Computed values

Formula, Symmetry, Case, Functional, Result
tetragonal BaPbO3, I4/mcm, -1% biaxial strain in the (100) plane, r²SCAN, lowest optical phonon frequency at Γ (imaginary shown as negative) -68.42 cm-1
Re6AlGe, Pm-3, -, MACE-MPA-0 (machine-learned potential), volume 14 Å³/atom
tetragonal LuGeS, #129, -, PBEsol, elastic tensor component C33 171.0 GPa; elastic tensor component C44 40.51 GPa; Poisson's ratio (Voigt–Reuss–Hill average) 0.227; longitudinal sound speed in the polycrystalline material 4.617 km/s; transverse elastic wave velocity in the polycrystal 2.744 km/s; Debye temperature from elastic wave velocities 338.7 K
TiZn2Sb, P4/mmm, -, r2SCAN+SOC, formation energy per atom -0.1 eV atom⁻¹
tetragonal Ba-Zn-Ga compound BaZn3Ga, #107, -, HISS+SOC, calculated energy gap 0.0 eV
Ga2AsSb, P3m1, -1.2% uniaxial strain along [11-20], LDA, volume 25 Å³/atom
Li2TlAsSe4, I-42m, -, r²SCAN, volume 26 Å³/atom
vacancy-ordered double perovskite cesium hexaiodohafnate, -, -, HSE06, calculated energy gap 3.2 eV